Simulation summary

Q: What does DFT-LDA give for ordered Ge0.75Si0.25O2 in P2/m ((100) biaxial strain, ε = -1%)?
A: The mean electron mass is 0.32 electron masses.

Task: estimate the MS2 result for h-BN in P63/mmc.
Answer: mean electron mass 0.54 electron masses

Task: estimate the GGA-PBEsol result for ZnGaAlO4 in Imma ((001) biaxial strain, ε = -0.5%).
Answer: mean electron mass 0.29 electron masses

Q: What does PBE+D4 give for CsP2BiSe6 in P21?
A: The mean electron mass is 1.25 electron masses.

Task: estimate the BLYP+D3 result for Mg2Zn2S3Se in P3m1 (+2.4% biaxial strain in the (10-10) plane).
Answer: mean electron mass 0.19 electron masses

Task: estimate the GGA-PBEsol result for ordered Mg0.5Zn0.5WO4 in P2 ((001) biaxial strain, ε = -1%).
Answer: mean electron mass 1.78 electron masses

Task: estimate the GGA-PBE result for YScTa2O8 in P2 (remark: doubtful).
Answer: mean electron mass 1.79 electron masses

Task: estimate the PBE+D3(BJ) result for Hf2TiS6 in P-3m1 (+1.6% biaxial (0001) strain at constant perpendicular cell length) (remark: doubtful).
Answer: mean electron mass 1.04 electron masses

Task: estimate the GGA-PBE result for ordered Hf0.75Zr0.25O2 in Amm2 (strained +2.25% in shear between [010] and [100]).
Answer: mean electron mass 0.93 electron masses

Task: estimate the GGA-PBEsol result for GeSi2N4 in P21/m ((010) biaxial strain, ε = +1%).
Answer: mean electron mass 0.43 electron masses

Task: estimate the GFN1-xTB (tight binding) result for CSi5N8 in I-4.
Answer: mean electron mass 1.00 electron masses

Q: What does GGA-PBEsol give for MgZn5Te6 in R3?
A: The mean electron mass is 0.10 electron masses.

Q: What does r²SCAN+rVV10 give for PbSiN2 in P3m1 (remark: doubtful)?
A: The mean electron mass is 0.59 electron masses.

Q: What does r2SCAN meta-GGA give for NaKGeF6 in F-43m?
A: The mean electron mass is 0.68 electron masses.

Task: estimate the DFT-LDA result for paraelectric SbSI in Pnma.
Answer: mean electron mass 0.33 electron masses

Q: What does GGA-PBE give for Ag6SiWO8 in R3?
A: The mean electron mass is 0.54 electron masses.

Task: estimate the GGA-PBEsol result for an ultrathin sheet of VReS4 (ε_biax = +1% in plane).
Answer: mean electron mass 0.51 electron masses

Q: What does PBE+D3(BJ) give for ordered ZrS1.5Se0.5 in P3m1?
A: The mean electron mass is 0.55 electron masses.

Q: What does r2SCAN meta-GGA give for ordered TiSn0.5Si0.5O4 in Pmmm (under an applied pressure of 16 GPa)?
A: The mean electron mass is 0.98 electron masses.

Task: estimate the GGA-PBE result for Zr2N2O in P1 (-1.5% [001] uniaxial strain).
Answer: mean electron mass 1.00 electron masses

Q: What does GGA-PBE give for CuGaI4 in I-4 ((001) biaxial strain, ε = +0.75%) (remark: doubtful)?
A: The mean electron mass is 0.77 electron masses.

Q: What does GGA-PBEsol give for ordered Cd0.25Hg0.25Zn0.5S in Cm (-3% biaxial (100) strain at constant perpendicular cell length)?
A: The mean electron mass is 0.12 electron masses.

Q: What does GGA-PBEsol give for ordered PbZr0.5Ti0.5O3 in Pmm2 (remark: doubtful)?
A: The mean electron mass is 1.00 electron masses.

Task: estimate the revPBE result for ordered BeZnS1.5Se0.5 in P3m1.
Answer: mean electron mass 0.24 electron masses

Q: What does revPBE give for ordered Sc0.75In0.25N in Cmmm (+2% [001] uniaxial strain)?
A: The mean electron mass is 0.33 electron masses.

Task: estimate the r²SCAN+D3(BJ) result for InAlGaN3 in Cm.
Answer: mean electron mass 0.18 electron masses

Task: estimate the PBE+D3(BJ) result for In3GaO6 in R32 (+2.25% biaxial strain in the (10-10) plane).
Answer: mean electron mass 0.15 electron masses

Q: What does GGA-PBEsol give for InGa2PAs2 in I-4m2?
A: The mean electron mass is 0.03 electron masses.

Q: What does GFN1-xTB (tight binding) give for 39R-SiC in R3m (+2.25% uniaxial strain along [0001])?
A: The mean electron mass is 0.64 electron masses.
Experimentally, unstrained SiC (alpha, wurtzite, P63mc) has an electron mass of 0.6 m_e (300 K).

Task: estimate the GGA-PBE result for MgZnSe2 in Cm (-1.2% uniaxial strain along [001]).
Answer: mean electron mass 0.15 electron masses

Q: What does PBEsol+D3 give for ordered Mg0.5Cd0.5SnO3 in R3 ((10-10) biaxial strain, ε = +0.75%)?
A: The mean electron mass is 0.22 electron masses.

Task: estimate the AM05 result for LaTeCl in P4/nmm (-3.6% [110] uniaxial strain).
Answer: mean electron mass 0.39 electron masses